Crystal & Space group & Case & Theory & Result \\
\hline
ordered Mg0.75Hg0.25S & P-43m & sulfur self-interstitial (S_i) & DFT-HSE06 & (0/2+) defect level above the top of the valence band 0.83 eV; (0/2+) defect level below the bottom of the conduction band 2.15 eV \\
Sr2MgSb2 & Cmc2_1 & lithium-for-magnesium substitution (Li_Mg) & DFT-HSE06 & (−/0) defect level above the top of the valence band 0.05 eV; (−/0) defect level below the bottom of the conduction band 1.32 eV \\
MgAl2Se4 & R-3m & interstitial hydrogen atom (H_i) & r2SCAN+rVV10 with HSE06 band edges & (−/+) defect level above the top of the valence band 0.92 eV; (−/+) defect level below the bottom of the conduction band 1.16 eV \\
gallium(III) nitride & - & vacancy-silicon pair (Va_Ga–Si_Ga) & DFT-HSE06 & (0/+) defect level above the top of the valence band 0.94 eV; (0/+) defect level below the bottom of the conduction band 2.26 eV; (−/0) defect level above the top of the valence band 1.48 eV; (−/0) defect level below the bottom of the conduction band 1.72 eV; (2−/−) defect level above the top of the valence band 1.86 eV; (2−/−) defect level below the bottom of the conduction band 1.33 eV \\